DFT results

compound	symmetry	theory	remark	density [g/cm³]
orthorhombic TlCdZrF7 (thallium cadmium zirconium fluoride)	Cmcm	r2SCAN meta-GGA	-	5.58
monoclinic CaCrOTe2	C2/m	r2SCAN meta-GGA	elastically unstable	5.56
Ca3IrAg	Fmmm	r2SCAN meta-GGA	-	5.47
orthorhombic Ca-In-Sn compound Ca3In2Sn	Cmmm	r2SCAN meta-GGA	-	4.58